First-principles data

LDA run on Bi₄SSe₂ (#166) finished: elastic constant C33 = 54.71 GPa, elastic constant C44 = 33.19 GPa, ν_VRH = 0.281